compound, case, functional, remark, result
amorphous In-Ga-Zn oxide (In:Ga:Zn = 10:1:1), "O atom (bonded to 3 In; 3.72 Å from the defect) at interstitial H (charge +1; as a hydroxyl; nearest metals In at 2.8 Å, In at 2.9 Å, In at 2.9 Å, In at 3.0 Å and In at 3.0 Å)", LAK on r2SCAN geometries, such values missed their lab check; a learned potential made the glass; includes a lasting rearrangement of the glass, NQCC C_Q for ¹⁷O 4.50 MHz
amorphous In-Ga-Zn oxide (In:Ga:Zn = 1:1:2), "O atom (bonded to 1 In, 1 Ga and 1 Zn; 1.57 Å from the defect) at interstitial H (charge +1; as a hydroxyl; nearest metals Ga at 2.5 Å, Zn at 2.6 Å, Ga at 2.7 Å, In at 2.7 Å and In at 2.8 Å)", DFT-r2SCAN, "such values missed their lab check; a learned potential made the glass; includes a lasting rearrangement of the glass; the sign means little, as η is near 1", NQCC C_Q for ¹⁷O 3.09 MHz; electric field gradient asymmetry parameter 0.91
amorphous InGaO_x (In/Ga = 1/5), "O atom (bonded to 3 Ga; 3.35 Å from the defect) at interstitial H (charge -1; as a hydroxyl; nearest metals Ga at 2.6 Å, Ga at 2.7 Å, Ga at 2.8 Å, Ga at 2.9 Å and Ga at 3.0 Å)", HSE06 on r2SCAN geometries, "such values missed their lab check; a learned potential made the glass; metals trap two of the electrons, and in HSE06 such forms are almost never as stable as charge +1; includes a lasting rearrangement of the glass", NQCC C_Q for ¹⁷O 3.71 MHz
am-In2O3, "O atom (bonded to 3 In; 3.56 Å from the defect) at interstitial H (charge -1; as H on metal; nearest metals In at 1.9 Å, In at 2.7 Å, In at 2.9 Å, In at 3.1 Å and In at 3.2 Å)", LAK on r2SCAN geometries, "such values missed their lab check; a learned potential made the glass; usually not the lowest form at this charge; the sign means little, as η is near 1", NQCC C_Q for ¹⁷O -3.21 MHz
amorphous In-Ga-Zn oxide (In:Ga:Zn = 2:3:1), "O atom (bonded to 2 In, 1 Ga and 1 Zn; 3.21 Å from the defect) at interstitial H (charge -1; as H on metal; nearest metals In at 1.7 Å, In at 3.0 Å, Ga at 3.1 Å, Ga at 3.3 Å and Ga at 3.6 Å)", HSE06 on r2SCAN geometries, such values missed their lab check; a learned potential made the glass; usually not the lowest form at this charge, NQCC C_Q for ¹⁷O -2.64 MHz
amorphous In-Ga-Zn oxide (In:Ga:Zn = 3:2:1), "O atom (bonded to 2 In, 1 Ga and 1 Zn; 3.54 Å from the defect) at an O vacancy (charge 0; the missing O was bonded to 2 In, 1 Ga and 1 Zn; nearest metals In at 1.7 Å, Ga at 1.8 Å, Zn at 2.2 Å, In at 2.4 Å and In at 3.4 Å)", HSE06 on r2SCAN geometries, such values missed their lab check; a learned potential made the glass, NQCC C_Q for ¹⁷O 2.73 MHz
amorphous Ga-Zn oxide (Ga:Zn = 2:1), "O atom (bonded to 3 Ga; 2.97 Å from the defect) at an O vacancy (charge +2; the missing O was bonded to 2 Ga and 1 Zn; nearest metals Ga at 2.0 Å, Ga at 2.3 Å, Zn at 2.5 Å, Ga at 3.1 Å and Ga at 3.4 Å)", HSE06 on r2SCAN geometries, such values missed their lab check; a learned potential made the glass; includes a lasting rearrangement of the glass, NQCC C_Q for ¹⁷O 6.17 MHz
amorphous GaZnO_x (Ga/Zn = 1/2), "O atom (bonded to 1 Ga and 2 Zn; 3.13 Å from the defect) at an O vacancy (charge 0; the missing O was bonded to 1 Ga and 2 Zn; nearest metals Zn at 1.3 Å, Ga at 1.6 Å, Zn at 2.2 Å, Zn at 3.4 Å and Ga at 3.4 Å)", LAK on r2SCAN geometries, such values missed their lab check; a learned potential made the glass, NQCC C_Q for ¹⁷O 4.10 MHz
amorphous InZnO_x (In/Zn = 1/3), "O atom (bonded to 1 In and 3 Zn; 2.90 Å from the defect) at an O vacancy (charge +2; the missing O was bonded to 1 In and 3 Zn; nearest metals Zn at 2.4 Å, In at 2.4 Å, Zn at 2.5 Å, Zn at 2.7 Å and Zn at 2.9 Å)", HSE06 on r2SCAN geometries, such values missed their lab check; a learned potential made the glass, NQCC C_Q for ¹⁷O 3.42 MHz
amorphous InGaO_x (In/Ga = 3/1), "O atom (bonded to 3 In; 3.92 Å from the defect) at interstitial H (charge -1; as H on metal; nearest metals In at 1.8 Å, In at 1.9 Å, In at 2.9 Å, In at 3.2 Å and In at 3.3 Å)", LAK on r2SCAN geometries, such values missed their lab check; a learned potential made the glass; usually not the lowest form at this charge, NQCC C_Q for ¹⁷O 4.52 MHz
a-InGaZnO4 (cooling rate 270 K/ps), "O atom (bonded to 3 In and 1 Ga; to 2 In and 1 Ga without the defect; 3.63 Å from the defect) at an O vacancy with one H 3.6 Å away (charge -1; as H on metal; the missing O was bonded to 2 In and 1 Ga; the metals nearest to the vacant site are Zn at 1.5 Å, In at 1.9 Å, Zn at 2.1 Å, Zn at 2.6 Å and Ga at 3.0 Å)", HSE06 on r2SCAN geometries, "such values missed their lab check; a learned potential made the glass; metals trap two of the electrons, and in HSE06 such forms are almost never as stable as charge +1; includes a lasting rearrangement of the glass", NQCC C_Q for ¹⁷O 4.43 MHz
amorphous oxide with a metal composition of In:Ga:Zn = 5:1:3, "O atom (bonded to 1 In and 2 Ga; 3.13 Å from the defect) at interstitial H (charge +1; as a hydroxyl; nearest metals In at 2.5 Å, Ga at 2.5 Å, Zn at 2.9 Å, In at 2.9 Å and In at 3.1 Å)", HSE06 on r2SCAN geometries, such values missed their lab check; a learned potential made the glass; includes a lasting rearrangement of the glass, NQCC C_Q for ¹⁷O 5.43 MHz
amorphous oxide with a metal composition of In:Ga:Zn = 5:1:6, "O atom (bonded to 2 In and 2 Zn; 3.61 Å from the defect) at an O vacancy (charge 0; the missing O was bonded to 2 In and 2 Zn; nearest metals In at 1.7 Å, Zn at 1.7 Å, In at 2.4 Å, Zn at 2.7 Å and Zn at 3.1 Å)", LAK on r2SCAN geometries, such values missed their lab check; a learned potential made the glass, NQCC C_Q for ¹⁷O 1.77 MHz
amorphous GaZnO_x (Ga/Zn = 1/5), "O atom (bonded to 4 Zn at 1.94 to 2.11 Å), pristine, quenched model 7", DFT-r2SCAN, "such values missed their lab check; a learned potential made the glass; the sign means little, as η is near 1", NQCC C_Q for ¹⁷O 2.02 MHz; electric field gradient asymmetry parameter 0.97
amorphous InZnO_x (In/Zn = 1/5), "O atom (bonded to 1 In and 3 Zn; 3.96 Å from the defect) at an O vacancy holding one H (charge -1; as H on metal; the missing O was bonded to 1 In and 3 Zn; nearest metals Zn at 1.9 Å, Zn at 2.0 Å, Zn at 2.1 Å, In at 2.6 Å and Zn at 3.1 Å)", DFT-r2SCAN, "such values missed their lab check; a learned potential made the glass; metals trap two of the electrons, and in HSE06 such forms are almost never as stable as charge +1", NQCC C_Q for ¹⁷O 1.72 MHz; electric field gradient asymmetry parameter 0.41
amorphous oxide with a metal composition of In:Ga:Zn = 2:1:1, "O atom (bonded to 3 In and 1 Zn; 2.73 Å from the defect) at an O vacancy holding one H (charge +1; as H on metal; the missing O was bonded to 1 In and 2 Ga; nearest metals Ga at 1.7 Å, Ga at 2.2 Å, In at 2.3 Å, In at 3.0 Å and Zn at 3.4 Å)", LAK on r2SCAN geometries, such values missed their lab check; a learned potential made the glass, NQCC C_Q for ¹⁷O -0.91 MHz
amorphous In-Ga-Zn oxide (In:Ga:Zn = 2:1:3), "O atom (bonded to 1 In and 2 Zn at 1.87 to 2.05 Å), defect-free, quenched sample 7", HSE06 on r2SCAN geometries, such values missed their lab check; a learned potential made the glass, NQCC C_Q for ¹⁷O 5.77 MHz
amorphous In-Ga-Zn oxide (In:Ga:Zn = 3:1:1), "O atom (bonded to 2 In and 1 Ga; 3.72 Å from the defect) at an O vacancy holding two H (charge 0; as two H on metals; the missing O was bonded to 3 In and 1 Zn; nearest metals In at 2.1 Å, In at 2.1 Å, Zn at 2.3 Å, In at 2.5 Å and Zn at 2.9 Å)", DFT-r2SCAN, such values missed their lab check; a learned potential made the glass, NQCC C_Q for ¹⁷O 6.03 MHz; electric field gradient asymmetry parameter 0.52
amorphous GaZnO_x (Ga/Zn = 5/1), "O atom (bonded to 2 Ga and 1 Zn; 3.01 Å from the defect) at an O vacancy with one H 2.4 Å away (charge -1; as H on metal; the missing O was bonded to 3 Ga; the metals nearest to the vacant site are Ga at 1.5 Å, Ga at 1.7 Å, Ga at 2.1 Å, Ga at 3.1 Å and Zn at 3.4 Å)", LAK on r2SCAN geometries, "such values missed their lab check; a learned potential made the glass; metals trap two of the electrons; the sign means little, as η is near 1", NQCC C_Q for ¹⁷O 4.71 MHz
am-Ga2O3, "O atom (bonded to 3 Ga; 3.11 Å from the defect) at an O vacancy (charge +2; the missing O was bonded to 4 Ga; nearest metals Ga at 2.0 Å, Ga at 2.1 Å, Ga at 2.5 Å, Ga at 2.7 Å and Ga at 3.1 Å)", DFT-r2SCAN, such values missed their lab check; a learned potential made the glass, NQCC C_Q for ¹⁷O 5.13 MHz; electric field gradient asymmetry parameter 0.60
amorphous InGaO_x (In/Ga = 1/1), "O atom (bonded to 3 Ga at 1.85 to 1.95 Å), pristine, quenched model 5", DFT-r2SCAN, such values missed their lab check; a learned potential made the glass, NQCC C_Q for ¹⁷O 5.23 MHz; electric field gradient asymmetry parameter 0.58
amorphous InZnO_x (In/Zn = 5/1), "O atom (bonded to 3 In and 1 Zn; 3.37 Å from the defect) at an O vacancy holding two H (charge +2; as one H on metal and a hydroxyl; the missing O was bonded to 3 In; nearest metals In at 2.0 Å, In at 2.1 Å, In at 2.3 Å, Zn at 3.4 Å and In at 3.6 Å)", HSE06 on r2SCAN geometries, such values missed their lab check; a learned potential made the glass, NQCC C_Q for ¹⁷O 2.21 MHz
amorphous In-Ga-Zn oxide (In:Ga:Zn = 1:4:1), "O atom (of a hydroxyl; neighbours Ga at 1.89 Å (which has 5 O), Ga at 1.90 Å (4 O); H at 1.002 Å; 1.0 Å from the defect) at interstitial H (charge -1; as a hydroxyl; nearest metals Ga at 2.3 Å, Ga at 2.4 Å, Ga at 2.6 Å, Ga at 2.7 Å and Ga at 2.8 Å)", DFT-r2SCAN, "such values missed their lab check; a learned potential made the glass; metals trap two of the electrons, and in HSE06 such forms are almost never as stable as charge +1; includes a lasting rearrangement of the glass", NQCC C_Q for ¹⁷O 5.77 MHz; electric field gradient asymmetry parameter 0.46
amorphous InZnO_x (In/Zn = 1/2), "O atom (bonded to 1 In and 3 Zn; 3.31 Å from the defect) at an O vacancy holding one H (charge +1; as H on metal; the missing O was bonded to 4 Zn; nearest metals Zn at 1.8 Å, Zn at 1.8 Å, Zn at 2.0 Å, Zn at 2.4 Å and Zn at 3.1 Å)", DFT-r2SCAN, such values missed their lab check; a learned potential made the glass, NQCC C_Q for ¹⁷O -1.20 MHz; electric field gradient asymmetry parameter 0.66